DFT results

crystal & symmetry & system & theory & remark & result \\
\hline
monoclinic Y₄AsPSe₂ & P2/m & neutral vacant Y site (next to 1 As, 2 P and 3 Se), 32-atom cell, μi = μi(pure element) & rev-vdW-DF2 & doubtful: it includes the strain energy of another functional's geometry & E_f 3.0 eV \\
trigonal NbSi₄C₅ & P3m1 & Bi-on-Nb substitution, substituted fraction x = 1/7 & DFT (r2SCAN) & - & substitution energy E_sub 3.7 eV \\
monoclinic FePSe & P2₁/c & - & hybrid DFT (HSE06) & - & calculated electronic band gap 1.1 eV \\
hexagonal Ba₃As₂Bi & P6̄2m & - & BEEF-vdW & doubtful: the gap is so narrow that the bands may be crossed or inverted & calculated electronic band gap 0.1 eV \\